Q: What does DFT-r2SCAN give for Sc_{Al} in intermetallic OsAl (space group Pm-3m, #221) (rich limits set by the pure elements or spontaneous vacancies, ignoring other compounds) (remark: not checked against measurements)?
A: The solution energy (Os-rich, Sc from bulk Sc) is -0.67 eV and the solution energy (Al-rich, Sc from bulk Sc) is 0.21 eV.

Task: estimate the PBEsol on r2SCAN geometries result for Cr_{Nb} in Nb4N3 (niobium nitride) (space group I4/mmm, #139) (the lowest of the inequivalent sites) (remark: not checked against measurements).
Answer: solution energy (against bulk Cr and bulk Nb) 1.62 eV

Q: What does DFT-r2SCAN give for Ca_{Si} in TiSi (titanium silicide) (space group Pnma, #62) (rich limits set by the pure elements or spontaneous vacancies, ignoring other compounds) (remark: not checked against measurements)?
A: The solution energy (Ti-rich, Ca from bulk Ca) is 3.50 eV and the solution energy (Si-rich, Ca from bulk Ca) is 5.11 eV.

Q: What does RPBE on r2SCAN geometries give for Ir_{B} in HfB2 (hafnium boride) (space group P6/mmm, #191) (remark: not checked against measurements; may not be converged with the cell's size)?
A: The solution energy (against bulk Ir and bulk B) is 4.57 eV.

Q: What does PBEsol on rescaled r2SCAN geometries give for the bound F–vacancy pair, with the vacancy on the Mo site, in MoC (molybdenum carbide) (space group P-6m2, #187) (F next to 5 Mo and 4 C, host C displaced off the lattice sites, including the vacancy's formation, F taken from F2 gas, removed Mo referred to the pure element) (remark: not checked against measurements)?
A: The solution energy (without zero-point energy) is 4.68 eV and the solution energy (with zero-point energy from r2SCAN) is 4.71 eV.

Q: What does RPBE on r2SCAN geometries give for Ru on Ni's site in Ni2Si (space group Pnma) (the lowest of the inequivalent sites) (remark: not checked against measurements)?
A: The solution energy (against bulk Ru and bulk Ni) is 0.05 eV.

Task: estimate the RPBE on r2SCAN geometries result for Zn on Al's site in Ni2Al3 (space group P-3m1) (the lowest of the inequivalent sites, rich limits set by the pure elements or spontaneous vacancies, ignoring other compounds) (remark: not checked against measurements).
Answer: solution energy (Ni-rich, Zn from bulk Zn) -0.22 eV and solution energy (Al-rich, Zn from bulk Zn) 0.77 eV

Q: What does DFT-r2SCAN give for an extra Ag atom in amorphous SiOₓ with x = 1.5 (charge +1, Fermi level at mid-gap, mean over cells' lowest sites) (remark: not checked against measurements; the glass is a bond-switching model)?
A: The solution energy (against bulk Ag) is 2.40 eV and the solution energy (against a free Ag atom) is -0.47 eV.

Task: estimate the optB86b-vdW on r2SCAN geometries result for Ir_{i} in Ti5Si3 (titanium silicide) (space group P6_3/mcm, #193) (remark: not checked against measurements).
Answer: solution energy (against bulk Ir) 0.47 eV

Task: estimate the optB86b-vdW on r2SCAN geometries result for Ta_{Nb} in NbSi2 (niobium silicide) (space group P6_222, #180) (rich limits set by the pure elements or spontaneous vacancies, ignoring other compounds) (remark: not checked against measurements).
Answer: solution energy (Nb-rich, Ta from bulk Ta) 0.22 eV and solution energy (Si-rich, Ta from bulk Ta) -1.37 eV

Task: estimate the DFT-r2SCAN result for Pt_{Ti} in TiSi2 (titanium silicide) (space group Cmcm, #63) (remark: not checked against measurements).
Answer: solution energy (against bulk Pt and bulk Ti) 2.74 eV

Q: What does optB86b-vdW on r2SCAN geometries give for Rh_{C} in NbC (niobium carbide) (space group Fm-3m, #225) (remark: not checked against measurements)?
A: The solution energy (against bulk Rh and diamond) is 3.39 eV.

Q: What does RPBE on r2SCAN geometries give for La_{Nb} in NbN (niobium nitride) (space group P-6m2, #187) (remark: not checked against measurements)?
A: The solution energy (against bulk La and bulk Nb) is 3.72 eV.

Q: What does RPBE on r2SCAN geometries give for Be_{Ta} in Ta (space group Im-3m, #229) (remark: not checked against measurements)?
A: The solution energy (against bulk Be) is 0.96 eV.

Q: What does DFT-r2SCAN give for the bound Br–vacancy pair, with the vacancy on the Ni site, in intermetallic Ni3Al (space group Pm-3m, #221) (Br next to 8 Ni and 4 Al, including the vacancy's formation, Br taken from HBr with release of H2, removed Ni referred to the pure element) (remark: not checked against measurements; run without spin, though r2SCAN would give the crystal moments)?
A: The solution energy (without zero-point energy) is 3.41 eV and the solution energy (with zero-point energy) is 3.40 eV.

Q: What does DFT-r2SCAN give for Be_{i} in Pd2Si (palladium silicide) (space group P-62m, #189) (remark: not checked against measurements)?
A: The solution energy (against bulk Be) is -0.12 eV.